{"compound": "HfRuGe", "space_group": "P6̄2m, hexagonal", "system": "r2SCAN-relaxed structure", "method": "r²SCAN", "mean Fermi velocity [×10⁵ m/s]": 5.45}
{"compound": "monoclinic HfO₂ (P21/c)", "system": "epitaxial constraint: polar phase (011), biaxial strain +1%, orientation chosen by lowest energy for this phase", "method": "r²SCAN", "remark": "not checked against measurements", "shortest edge of the pseudocubic cell [Å]": 5.001, "middle edge of the pseudocubic cell [Å]": 5.220, "longest edge of the pseudocubic cell [Å]": 5.299}
{"compound": "Ti(OEt)4 adsorbed on bare C54-TiSi2(001)", "system": "coverage 0.64 per nm², intact", "method": "rev-vdW-DF2", "remark": "not checked against measurements; the thin slab distorts; counts from the monomer, though the vapour can be largely dimers; the surface is metastable, as it has a lower form", "adsorption energy (negative if bound) [eV]": -3.74}
{"compound": "gaseous AsF2", "system": "name: arsenic difluoride", "method": "ωB97M-V without VV10//ωB97X-D3(BJ)", "dipole moment [D]": 2.36}